Calculated properties

Q: What does DFT (PBEsol) give for Bi/Sc co-doped BaTiO3 perovskite (1 Bi replacing Ba and 1 Sc replacing Ti per 8 f.u.) (one quasirandom cell at its zero-stress lattice parameters, R3m space group, pseudocubic axes ordered a ≤ b ≤ c) (remark: the same calculation in PBEsol on the r2SCAN+rVV10 structure missed its lab check)?
A: The high-frequency dielectric constant along a is 5.84, the relative permittivity at optical frequencies for E ∥ b is 5.84 and the optical dielectric constant along the c axis is 5.84.